{"compound": "amorphous SiO₂ with 4.1 OH/nm²", "system": "band of the antisymmetric Si-O stretch of O bonded to two Si (mixed with the rock of CH3 bonded to N; antisymmetric N-C stretch of CH3 bonded to N; one mode per cell) at the reacting site after the step O-H* + SiMe2(NMe2)2 → O-SiMe(NMe2)2* + CH4, 1.5 nm² supercell", "method": "r2SCAN+rVV10", "remark": "not checked against measurements; one small patch, and a learned potential made the glass; the product may have lower forms", "infrared band strength per cell for out-of-plane polarisation [km/mol]": 68}
{"compound": "(0001)-oriented β-Si₃N₄ with 6.0 NH₂ and 6.0 NH surface species per nm²", "system": "band of the N-C stretch of CH3 bonded to N (mixed with the N-C stretch of CH2 bonded to C and N; C-C stretch of CH3 bonded to C; the higher in wavenumber of 2 such; one mode per cell) at the reacting site before the step N-Hf(NH2)(NEtMe)2* + NH3 → N-Hf(NH2)2(NEtMe)* + HNEtMe (earlier: Hf(NEtMe)4 binds at N-H and loses NEtMe as HNEtMe, then NH3 replaces the grafted group's NEtMe with NH2, releasing HNEtMe), 1.5 nm² supercell", "method": "rev-vdW-DF2", "remark": "not checked against measurements", "infrared band strength per cell for out-of-plane polarisation [km/mol]": 1.8}
{"compound": "Si₀.₅Ge₀.₅(100) with each dimer bearing OH at its Si end and H at its Ge end, on alternating sides from dimer to dimer along the row", "system": "band of the Hf-O stretch of O bonded to Hf and Si (mixed with the Si-O stretch of O bonded to Hf and Si; motion of the slab's own bonds; one mode per cell) at the reacting site after the step O-H* + HfCl4 → O-HfCl3* + HCl, 1.2 nm² supercell", "method": "PBEsol", "remark": "not checked against measurements; one random arrangement of the alloy; the product may have lower forms; rough, from few k-points", "total in-plane IR intensity per cell (both components added) [km/mol]": 1.9}
{"compound": "otherwise H-covered Si(001)-2×1", "system": "band of the bend of SiH bonded to three Si (2 modes per cell) at the reacting site after the step H2O(g) → OH* + H* (at the two atoms of one dimer (bare Si and bare Ge)), 2.4 nm² cell", "method": "PBEsol", "remark": "not checked against measurements; the product may have lower forms; rough, from few k-points", "total in-plane IR intensity per cell (both components added) [km/mol]": 600}
{"compound": "hydroxylated monoclinic HfO₂(1̄11) with terminal and bridging OH densities of 2.3 and 2.3 nm⁻² respectively", "system": "band of the antisymmetric In-C stretch of CH3 bonded to In (one mode per cell) at the reacting site after the step O-H* + InMe3 → O-InMe2* + CH4, 1.3 nm² supercell", "method": "PBEsol", "remark": "not checked against measurements; another conformer than in r2SCAN+rVV10; noisy force constants; the product may have lower forms", "infrared band strength per cell for out-of-plane polarisation [km/mol]": 0.1}
{"compound": "amorphous InGaZnO₄ with 6.9 OH/nm²", "system": "band of the bend of OH bonded to Ga and In (one mode per cell) at the reacting site before the step O-HfCl3* + H2O → O-HfCl2(OH)* + HCl (earlier: HfCl4 binds at O-H and loses Cl as HCl), 1.2 nm² supercell", "method": "r2SCAN+rVV10", "remark": "not checked against measurements; one small patch, and a learned potential made the glass; other bonds also changed, which the equation doesn't show", "infrared band strength per cell for out-of-plane polarisation [km/mol]": 8.4}
{"compound": "hydroxylated α-Al2O3(0001), with 15.3 bridging OH per nm²", "system": "band of the O-H stretch of weakly hydrogen-bonded OH bonded to two Al (one mode per cell) at the reacting site after the step O-H* + MoOCl4 → O-MoOCl3* + HCl, 1.4 nm² cell", "method": "r2SCAN+rVV10", "remark": "not checked against measurements; the product may have lower forms", "infrared band strength per cell for out-of-plane polarisation [km/mol]": 28}
{"compound": "bare molybdenum (110) substrate", "system": "band of the Mo-F stretch of F bonded to Mo and W (4 modes per cell) at the reacting site after the step WF6 → WF5* + F*, 1.1 nm² supercell", "method": "r2SCAN+rVV10", "remark": "not checked against measurements; the product may have lower forms", "infrared band strength per cell for out-of-plane polarisation [km/mol]": 7.8}
{"compound": "bare Rh(111)", "system": "band of the Al-C stretch of CH3 bonded to Al (mixed with the rock of CH3 bonded to Al; one mode per cell) at the reacting site before the step Cl* + AlMe2* → AlMe2Cl (earlier: AlMe2Cl monomer dissociates at its bond to Cl), 1.0 nm² cell", "method": "rev-vdW-DF2", "remark": "not checked against measurements", "infrared band strength per cell for out-of-plane polarisation [km/mol]": 17}
{"compound": "bare Ru(0001)", "system": "band of the antisymmetric deformation of CH3 bonded to C (8 modes per cell) at the reacting site after the step SiH3(NiPr2) → SiH3* + NiPr2*, 1.0 nm² cell", "method": "r2SCAN+rVV10", "remark": "not checked against measurements; the product may have lower forms", "infrared band strength per cell for out-of-plane polarisation [km/mol]": 12}
{"compound": "bare iridium (111) substrate", "system": "band of the Ir-O stretch of O bonded to Ir and Mo (one mode per cell) at the reacting site after the step MoO2Cl* → MoO2* + Cl* (earlier: MoO2Cl2 dissociates at its bond to Cl), 1.0 nm² supercell", "method": "r2SCAN+rVV10", "remark": "not checked against measurements; the product may have lower forms", "infrared band strength per cell for out-of-plane polarisation [km/mol]": 6.3}